With rev-vdW-DF2, we obtain for the reaction Mo(Cp)* + O* → Mo(cyclo[CCHCHCHCH])* + OH* on Mo(110) (remark: this method missed its lab check; the barrier may be far too high, as the path may not begin at the reactant's lowest pose) an activation energy relative to the separately adsorbed reactants of 1.55 eV.

Calculations on the reaction Ru(cymene)(chd)* + O* → Ru(cymene)* + cyclo[CH(O)CH2CH2CHCHCH]* on Ru(10-15) (chd: 1,3-cyclohexadiene, cymene: p-cymene) with RPBE//rev-vdW-DF2 (remark: the barrier may be far too high, as the path may not begin at the reactant's lowest pose) yield an activation energy relative to the separately adsorbed reactants of 2.93 eV.